Simulation summary

| Formula | Space group | Case | Theory | Remark | Electron affinity (EA) [eV] | measured |
|---|---|---|---|---|---|---|
| yttrium oxytelluride (Y2O2Te) | I4/mmm, tetragonal | (1 0 0) surface, 7.8 Å film | HSE | - | 1.93 | - |
| indium monotelluride (InTe) | P-6m2, hexagonal | freestanding sheet, 2 layers | PBE+D3(BJ) | - | 4.02 | - |
| diindium pentatelluride (In2Te5) | Cmc21, orthorhombic | freestanding sheet, 2 layers | r²SCAN | - | 4.05 | - |
| indium gallium aluminum arsenide InGaAlAs3 | P3m1, trigonal | (11-20) surface, 6.2 Å film | HSE06@PBE | - | 4.49 | - |
| zirconium tin sulfide ZrSnS4 | P2/m, monoclinic | freestanding sheet, 1 layer | PBE+D3(BJ) | - | 6.24 | - |
| germanium monosulfide (GeS) | - | freestanding sheet | GGA-PBEsol | - | 3.49 | - |
| β-Ge3N4 | P63/m | (0001) surface, 4.6 Å film | HSE06@PBE | - | 5.37 | - |
| β-gallium(III) nitride | - | (1 1 0) surface, 4.8 Å film | PBE0@PBE | - | 3.68 | GaN (P63mc): electron affinity = 4.1 eV |
| potassium indium sulfide KInS2 | R-3m, rhombohedral | (11-20) surface, 3.9 Å film | r²SCAN | - | 2.35 | - |
| zinc blende boron nitride | - | (1 1 0) surface, 9.0 Å film | GGA-PBEsol | - | 4.48 | BN (cubic, F-43m): electron affinity = -0.3 eV |
| HgZnSeTe | P3m1, trigonal | (11-20) surface, 8.5 Å film | GGA-PBEsol | - | 4.05 | - |
| GaAlAs2 | P3m1 | (11-20) surface, 10.0 Å film | GGA-PBEsol | - | 4.04 | - |
| romarchite (stannous oxide) | - | freestanding sheet, 3 layers | PBE+D3 | - | 3.82 | SnO (P4/nmm): electron affinity = 3.8 eV (printed film about 4 nm thick, UPS) |
| SnGe2SeTe2 | Cm, monoclinic | (0 1 0) surface, 4.2 Å film | r²SCAN | - | 3.92 | - |
| W2SSe3 | P2/m, monoclinic | freestanding sheet, 1 layer | PBE0@PBE | doubtful | 3.08 | - |
| Nb2O5 | Pmmn | (010) surface, 6.4 Å film | BLYP | - | 3.69 | Nb2O5 (phase not stated): electron affinity = 4.33 eV |